First-principles data

r2SCAN+rVV10 run on orthorhombic Ba₂BeP₂ (barium beryllium phosphide) (Ibam) finished: lattice vibrational free energy at 50 K = 36 meV per atom, lattice vibrational free energy at 100 K = 32 meV per atom, lattice vibrational free energy at 200 K = 13 meV per atom, lattice vibrational free energy at 298 K = -17 meV per atom, lattice vibrational free energy at 600 K = -148 meV per atom, lattice vibrational free energy at 1000 K = -381 meV per atom
r²SCAN run on tetragonal HfNi₄P₂ (hafnium nickel phosphide) (P4₂/mnm) finished: lattice vibrational free energy at 50 K = 42 meV per atom, lattice vibrational free energy at 100 K = 39 meV per atom, lattice vibrational free energy at 200 K = 26 meV per atom, lattice vibrational free energy at 298 K = 2 meV per atom, lattice vibrational free energy at 600 K = -111 meV per atom, lattice vibrational free energy at 1000 K = -320 meV per atom
r²SCAN run on Er2(SeO3)3 (P-1) finished: lattice vibrational free energy at 50 K = 65 meV per atom, lattice vibrational free energy at 100 K = 63 meV per atom, lattice vibrational free energy at 200 K = 50 meV per atom, lattice vibrational free energy at 298 K = 30 meV per atom, lattice vibrational free energy at 600 K = -67 meV per atom, lattice vibrational free energy at 1000 K = -251 meV per atom
r²SCAN run on hexagonal intermetallic ErRhSn (P6̄2m) finished: lattice vibrational free energy at 50 K = 21 meV per atom, lattice vibrational free energy at 100 K = 15 meV per atom, lattice vibrational free energy at 200 K = -11 meV per atom, lattice vibrational free energy at 298 K = -48 meV per atom, lattice vibrational free energy at 600 K = -207 meV per atom, lattice vibrational free energy at 1000 K = -478 meV per atom
r2SCAN+U run on monoclinic Mn₃O₈P₂ (P2₁/c) finished: lattice vibrational free energy at 50 K = 83 meV per atom, lattice vibrational free energy at 100 K = 82 meV per atom, lattice vibrational free energy at 200 K = 73 meV per atom, lattice vibrational free energy at 298 K = 57 meV per atom, lattice vibrational free energy at 600 K = -23 meV per atom, lattice vibrational free energy at 1000 K = -183 meV per atom
r²SCAN run on hexagonal CCdFKO₃ (P6̄c2) finished: lattice vibrational free energy at 50 K = 77 meV per atom, lattice vibrational free energy at 100 K = 74 meV per atom, lattice vibrational free energy at 200 K = 59 meV per atom, lattice vibrational free energy at 298 K = 36 meV per atom, lattice vibrational free energy at 600 K = -69 meV per atom, lattice vibrational free energy at 1000 K = -260 meV per atom
r2SCAN+rVV10 run on triclinic BiAlBr₆ (bismuth aluminum bromide) (P1̄) finished: lattice vibrational free energy at 50 K = 22 meV per atom, lattice vibrational free energy at 100 K = 13 meV per atom, lattice vibrational free energy at 200 K = -18 meV per atom, lattice vibrational free energy at 298 K = -59 meV per atom, lattice vibrational free energy at 600 K = -231 meV per atom, lattice vibrational free energy at 1000 K = -519 meV per atom
r²SCAN run on hexagonal V₃AlC₂ (vanadium aluminum carbide) (P6₃/mmc) finished: lattice vibrational free energy at 50 K = 76 meV per atom, lattice vibrational free energy at 100 K = 75 meV per atom, lattice vibrational free energy at 200 K = 70 meV per atom, lattice vibrational free energy at 298 K = 57 meV per atom, lattice vibrational free energy at 600 K = -14 meV per atom, lattice vibrational free energy at 1000 K = -163 meV per atom